crystal; space group; system; theory; result
MoCd6; Fm-3m, cubic; -; r²SCAN; "Voigt–Reuss–Hill shear modulus 38.21 GPa; Hill-averaged Young's modulus 99.22 GPa; single-crystal elastic constant C11 113.8 GPa; single-crystal elastic constant C12 66.17 GPa; single-crystal elastic constant C44 52.49 GPa; VRH Poisson's ratio 0.298"
Li2V2Se3S; P3m1; on the lattice of Li2Nb2Se3S; GGA-PBEsol; "Voigt–Reuss–Hill shear modulus 41.70 GPa; Hill-averaged Young's modulus 99.27 GPa; single-crystal elastic constant C11 129.1 GPa; single-crystal elastic constant C12 29.99 GPa; single-crystal elastic constant C13 19.40 GPa; single-crystal elastic constant C33 93.24 GPa"